non-crystalline In–Ga–Zn oxide with [In]:[Ga]:[Zn] = 3:1:1, In atom (neighbours O at 2.00, 2.03, 2.05 and 2.12 Å; nearest metal Ga at 3.13 Å; 2.39 Å from the defect) at an O vacancy (charge +2; the missing O was bonded to 3 In and 1 Zn; nearest metals Zn at 2.1 Å, In at 2.3 Å, In at 2.4 Å, In at 2.6 Å and Ga at 3.8 Å); r2SCAN ΔSCF (remark: not checked against measurements; a learned potential made the glass; without the cell's charged background, about 0.2 eV higher per unit of positive charge); ΔBE(In 3d) relative to the In mean in the defect-free film 0.86 eV
Fe5 cluster on Cu(100), no reaction with the surface; RPBE (remark: the same calculation in r2SCAN+rVV10 missed its lab check); heaped or upright minus flat-lying energy difference -0.43 eV
NiCp2 adsorbed on Ru(0001), with a quarter layer of O in hcp hollows (2×2), molecularly adsorbed at 0.99 per nm²; r2SCAN+rVV10 (remark: partly dissociated, with a bond stretched by over 18%); surface preparation energy (distortion to the adsorption geometry) 0.20 eV; adsorbate deformation energy 4.54 eV; interaction energy (E$_{int}$) of the distorted fragments, adsorbate and surface -6.42 eV; nonlocal dispersion contribution to the adsorption energy -1.12 eV
non-centrosymmetric orthorhombic Pca21 ZrO$_{2}$ with Se on 1.56% of the anion positions, mechanically free Zr$_{32}$O$_{63}$Se cell, single-domain switching, spacer layers turning polar and polar layers nonpolar; HSE06 on r2SCAN+rVV10 geometries (remark: not checked against measurements); activation barrier for ferroelectric switching 45.5 meV per formula unit
GaN, $\mathrm{Ca_{Ga}}$–$\mathrm{Cd_{Ga}}$ pair, charge -1, spin 1/2, about Cs symmetry, nucleus: N with 2 Ga at 1.90 Å, 1 Cd at 2.18 Å and 1 Ca at 2.24 Å, with the most spin; r2SCAN on HSE06 geometries; C$_{Q}$(¹⁴N) 3.61 MHz; ∫(ρ↑ − ρ↓) dV over the atom's Voronoi cell 0.656 electrons
Pd$_{2}$Si in P-62m, no. 189, $\mathrm{Ca_{Si}}$ center, most favorable crystallographically distinct site, rich conditions limited only by the pure elements or spontaneous vacancies, no other intermetallics or compounds included; r2SCAN (remark: not checked against measurements); solution energy of Ca under Pd-rich conditions, relative to bulk Ca -1.30 eV; solution energy of Ca under Si-rich conditions, relative to bulk Ca 0.77 eV
hydroxylated anatase TiO2(001), with 4.7 terminal OH per nm², surface O atom (bonded to O and 2 Ti; 1.3 Å below the adsorbate-free surface's top heavy atom) beside reacted F2 (split into 2 × F (on Ti)), coverage 0.78 per nm²; PBEsol ΔSCF on r2SCAN+rVV10 geometries (remark: its lab check passed, but had no case like this; the real surface's full reconstruction is left out; other products may be lower; less sure, as electrons probably drifted into a level that the hole pulls down); O 1s core ionization energy (relative to the vacuum level of the surface with no adsorbate, calibrated using one experimental peak) 538.44 eV; oxygen 1s core-electron binding energy shift (ΔCEBE) from the same level in the substrate 2.75 eV
wurtzite BeO, $\mathrm{Rh_{Be}}$ center; HSE06 (remark: a charge may not be stable; the carriers may be the host's own); maximum stable charge state, q$_{max}$ 3 e